DFT results

We ran PBEsol on the band of the rock of CH3 bonded to C (mixed with the twist of CH2 bonded to C and Mo; the higher in wavenumber of 2 such; one mode per cell) at the reacting site after the step O-MoCl4* + BEt3 → O-MoEtCl3* + BEt2Cl (earlier: MoCl5 binds at O-H and loses Cl as HCl) on α-cristobalite SiO2(101) with 4.9 single silanols per nm² (1.6 nm² cell) (remark: such values missed their lab check in r2SCAN+rVV10; the product may have lower forms) and found that its harm. freq. is 1165 cm⁻¹.